Calculated properties

At the r2SCAN+rVV10 level, Bi2 O1 Sr1 Ti2 (space group #123) shows a theoretical band gap of 0.00 eV.
At the r2SCAN+rVV10 level, B1 Li1 Si1 (space group #216) shows a magnetic moment per atom of 0.00 μB/atom.
According to HSE, Ba2LaBiO6 (space group C2/m) has an average volume per atom of 16.9 Å3/atom.
According to an optimally tuned hybrid (PBE-based, with a spin-orbit correction), B2 Mg1 O6 Sn1 (space group #148) has a theoretical lowest direct band gap minus fundamental band gap from the optimally tuned hybrid of 0.08 eV.
According to r2SCAN+rVV10, the (130) face of lanthanum metaphosphate (space group #20) (remark: perhaps lowered by a distortion) has a surface energy γ of 0.75 J m-2.
According to r2SCAN+U, Cu7 Lu24 O48 W1 (space group #1) has an E_f of -3.14 eV atom⁻¹.
At the r²SCAN level, the (10-10) surface of Zn2Ga2O5 (space group P63/mmc) shows an ionization potential (IP) of 6.23 eV.
At the r²SCAN level, Fe12CoGe3 (space group Pm-3m) shows a theoretical density of 8.19 g/cm3, an energy relative to the most stable decomposition products of 64 meV/atom, a cohesive energy of 4.55 eV atom⁻¹ and a density of states at the Fermi level of 0.68 per eV per atom.
At the r²SCAN level, Ba16FeGe15Si16 (space group R3) shows an E_f of -0.47 eV atom⁻¹.
According to r²SCAN, Cu1 Ga3 Hf3 (space group #12) has an average volume per atom of 17.4 Å3/atom.
At the r²SCAN level, the (20-1) face of Ba15 O32 Sn8 Sr1 (space group #8) shows a surface energy γ of 0.56 J m-2.
According to r²SCAN, Co1 Pr1 Si1 (space group #129) (remark: 4f moments left out) has a maximum local magnetic moment of 0.85 μ_B, a saturation magnetic polarisation J_s of 0.00 T, a spin polarization ratio at the Fermi energy (absolute value) of 0.00 % and a ferromagnetic stabilization energy relative to the lowest competing magnetic order of -9 meV per magnetic atom.